Computed values

According to r2SCAN+rVV10, SiAs4S8 (space group F-43m) has a maximum eigenvalue of the hole effective-mass tensor of 0.64 m_e, an energy separation to the next band at the valence band maximum of 0.00 eV, a smallest separation ΔE_min to the next band for near-edge hole states of 0.00 eV and an absolute VBM offset between spin channels of 0.00 eV.